Formula  Space group  System  lab value  Functional  Remark  Result
Rb<sub>2</sub>GeBr<sub>3</sub>Cl<sub>2</sub>I  Cm  Cm order with 50% unlike pairs  -  r2SCAN  doubtful: it includes the strain energy of another functional's geometry  formation energy per atom -1.38 eV per atom
KAgO<sub>2</sub>  Pmmm  -  -  AM05  -  mean atomic volume 16.3 Å³ per atom
HfZr<sub>3</sub>Pb<sub>2</sub>As<sub>2</sub>  P3m1  -  -  r2SCAN  -  mean atomic volume 22.8 Å³ per atom
Cd<sub>2</sub>LaPt  Cmcm  -  -  PET-MAD-S 1.6 (machine-learned potential)  -  formation energy per atom -0.72 eV per atom
MgRh2CoC  P4/mmm  -  -  PBEsol  -  DOS near E<sub>F</sub> (about ±0.2 eV) 0.696 states/eV per atom; spin polarization P close to the Fermi level -32.52 %; Voigt–Reuss–Hill shear modulus 111.1 GPa; Hill-averaged Young's modulus 283.8 GPa; elastic stiffness c11 434.7 GPa; elastic stiffness c12 122.6 GPa
In3GaPAs3  P3m1  -1.5% biaxial strain in the (0001) plane  -  r2SCAN  -  ε<sub>⊥</sub> (normal to the (0001) plane) 0.736 %
Co<sub>6</sub>AgAl<sub>2</sub>  Fmmm  -  -  r2SCAN  -  net magnetic moment μ 1.04 μB per atom
C<sub>6</sub>F<sub>8</sub>O<sub>4</sub>  P-1  at 3 GPa  -  r2SCAN+D3(BJ)  doubtful  electron effective mass m* 4.89 mₑ
In<sub>2</sub>Al<sub>4</sub>As<sub>5</sub>Sb  P3m1  +1% biaxial strain in the (0001) plane  -  HSE06  -  ε<sub>⊥</sub> (normal to the (0001) plane) -0.457 %
Ru3CoNiAl5  P4mm  at 4 GPa  -  r2SCAN  -  volume change -1.876 %
IrBiTe  Pmn2<sub>1</sub>  -  -  MACE-MPA-0 (machine-learned potential)  without LO-TO splitting  maximum zone-center phonon frequency (no LO-TO splitting) 172 cm^-1
cadmoselite (CdSe)  -  +6.75% shear strain between [0001] and [11-20]  unstrained CdSe (α, P63mc): band gap = 1.74 eV (298 K)  LAK  -  calculated band-gap energy 1.17 eV